First-principles data

LAK with a full core hole on r2SCAN geometries gives an O atom (neighbours Ga at 1.82 Å (which has 4 O), Ga at 1.85 Å (4 O), Ga at 1.91 Å (4 O); 2.44 Å from the defect) at an O vacancy (charge +2; the missing O was bonded to 3 Ga; nearest metals Ga at 2.1 Å, Ga at 2.4 Å, Ga at 3.0 Å, Ga at 3.1 Å and Ga at 3.6 Å) in amorphous oxide of In and Ga in the atomic ratio 1:5 (broadening = 1 eV, energy calibrated to expt. ZnO peak) (remark: not checked against measurements; a learned potential made the glass; includes a lasting rearrangement of the glass) a peak cross-section of the O K-edge absorption (1st of 2 peaks) of 1.06 Mb and a peak cross-section of the O K-edge absorption (2nd of 2 peaks) of 1.04 Mb.